formula, symmetry, case, method, remark, result
hexagonal HfSe2Te2W, P-6m2, in the VWSe2Te2 lattice, r²SCAN+rVV10, -, density of states N(E) averaged over approximately E_F ± 0.2 eV 0.601 states/eV per atom
tetragonal AuTi3, I4/mmm, -, optB88-vdW, -, density of states N(E) averaged over approximately E_F ± 0.2 eV 1.428 states/eV per atom
trigonal MoN4Si2V, P3m1, -, TM, -, density of states N(E) averaged over approximately E_F ± 0.2 eV 0.277 states/eV per atom
tetragonal Sb2ScSi2Zr, P4mm, -, r²SCAN, -, density of states N(E) averaged over approximately E_F ± 0.2 eV 0.414 states/eV per atom
cubic GeTaTi2, Fm-3m, -, HSE12, -, density of states N(E) averaged over approximately E_F ± 0.2 eV 0.547 states/eV per atom; average electron speed at the Fermi level 4.600 10⁵ m/s
monoclinic CuW7, C2/m, -, r²SCAN, -, density of states N(E) averaged over approximately E_F ± 0.2 eV 0.439 states/eV per atom
orthorhombic AlAu4Ca2GaMg2, C222, under biaxial strain of -4.5% in the (010) plane, DFT-LDA, doubtful, density of states N(E) averaged over approximately E_F ± 0.2 eV 0.436 states/eV per atom
CrRu2Ga, Fm-3m, -, DFT-LDA, -, density of states N(E) averaged over approximately E_F ± 0.2 eV 0.838 states/eV per atom; average electron speed at the Fermi level 1.941 10⁵ m/s; spin polarisation of the electronic states near the Fermi level 83.17 %; largest atomic spin magnetic moment 1.242 Bohr magnetons
tetragonal AlAs4NSb4, I-4, uniaxially strained by +0.5% along [110], DFT-LDA, -, density of states N(E) averaged over approximately E_F ± 0.2 eV 0.149 states/eV per atom
ScMn2Si2, I4/mmm, -, MVS, -, density of states N(E) averaged over approximately E_F ± 0.2 eV 0.600 states/eV per atom; spin polarisation of the electronic states near the Fermi level -7.80 %; largest atomic spin magnetic moment 2.574 Bohr magnetons
orthorhombic Cu3La6Ni, Amm2, uniaxially strained by +1% along [010], r²SCAN+SOC, -, density of states N(E) averaged over approximately E_F ± 0.2 eV 0.963 states/eV per atom
trigonal Al3CuRu2, P3m1, -, HSE, -, density of states N(E) averaged over approximately E_F ± 0.2 eV 0.464 states/eV per atom